cubic perovskite cesium cadmium fluoride (#221), substitutional Hg impurity at the Cd site, 1 out of 7; PBEsol; substitutional energy 2.3 eV
cubic InPd3 (#221), substitutional Be impurity at the Pd site, 1 out of 24; LDA (remark: doubtful: it includes the strain energy of another functional's geometry); substitutional energy -0.3 eV
HfZr4NbN6 (P3m1), H substituting for N (site 6 of 6), 1 in 18; HSE06; substitutional energy 1.6 eV
tetragonal NiIr4La2Ge3 (#115), substitutional Ag impurity at the Ir site (site 2 of 3), 1 out of 12; r2SCAN; substitutional energy 1.5 eV
trigonal Al4In2N5As (#156), substitutional Zn impurity at the In site (site 1 of 2), 1 out of 6; rev-vdW-DF2 (remark: doubtful: it includes the strain energy of another functional's geometry); substitutional energy -1.1 eV
Ga4PAs2Sb (Pm), Si substituting for As (site 1 of 2), 1 in 8; HSE06 (remark: doubtful); substitutional energy 1.6 eV
orthorhombic gallium vanadate (#63), substitutional Sn impurity at the Ga site, 1 out of 6; PBEsol; substitutional energy 1.6 eV
rhombohedral SnIn2SrO6 (#146), substitutional Ca impurity at the Sr site, 1 out of 4; r²SCAN+D3(BJ)-ATM (remark: doubtful: it includes the strain energy of another functional's geometry); substitutional energy -0.3 eV
tetragonal HgCdMg2Se4 (#121), substitutional Bi impurity at the Hg site, 1 out of 4; BLYP+D3 (remark: doubtful: it includes the strain energy of another functional's geometry); substitutional energy 1.2 eV
WMoGeSi3 (P4/mmm), Ta substituting for W (next to 2 Ge and 8 Si), 1 in 8; PBEsol; substitutional energy -0.4 eV
trigonal Ge6SSe3Te2 (#156), substitutional I impurity at the Te site (site 2 of 2), 1 out of 6; PET-OMAD-S (machine-learned potential); substitutional energy 0.0 eV
wolframite-type gallium tantalate, substitutional Zn impurity at the Ta site, 1 out of 4; PBEsol; substitutional energy 11.0 eV